Computed values

Compound	Symmetry	Method	Remark	Formation energy [eV/atom]
Mg2SnGeO6	R3	DFT (LDA)	doubtful: it includes the strain energy of another functional's geometry	-2.44
GeSi6C6Sn	R3m	DFT-PBE	-	0.16